DFT results

crystal	space group	theory	r²SCAN energy gap with spin-orbit interaction [eV]
NaCaSiO₃(OH)	P2₁	r2SCAN with spin–orbit coupling	5.24